Computed values

Calculations on Ru on Hf's site in monoclinic HfO2 [P21/c] (charge +2, spin 1, about C1 symmetry, nucleus: O with 1 Ru at 1.91 Å and 2 Hf at 2.19 Å, 1.91 Å from the atom with the most spin) with DD-PBE0 on HSE06 geometries yield an isotropic ¹⁷O hyperfine coupling a of -8.00 MHz, an axial ¹⁷O hyperfine coupling b (A∥ = a + 2b) of -14.1 MHz, a quadrupole coupling eQVzz/h of ¹⁷O of -6.38 MHz and a net spin on the atom (in its Voronoi cell) of 0.216 electrons. With r2SCAN on HSE06 geometries, we obtain for C on Si's site next to interstitial O in α-quartz SiO2 [P3221] (charge +1, spin 1/2, about C1 symmetry, nucleus: O with 1 O at 1.33 Å, part of the defect and with the most spin) (remark: in a test radical the isotropic part was over 25% off the all-electron value) an isotropic ¹⁷O hyperfine coupling a of -85.8 MHz and an axial ¹⁷O hyperfine coupling b (A∥ = a + 2b) of -121 MHz. Calculations on the complex formed by a substitutional fluorine impurity at the oxygen site and hydrogen at an interstitial site in corundum (aluminium oxide) (charge -1, spin 1/2, about C1 symmetry, nucleus: O with 4 Al at 1.84 to 2.13 Å, 2.13 Å from the atom with the most spin) with DD-PBE0 on HSE06 geometries (remark: this charge is never the stable one) yield an isotropic ¹⁷O hyperfine coupling a of -79.0 MHz, an axial ¹⁷O hyperfine coupling b (A∥ = a + 2b) of -6.26 MHz, a quadrupole coupling eQVzz/h of ¹⁷O of 2.56 MHz and a net spin on the atom (in its Voronoi cell) of 0.055 electrons.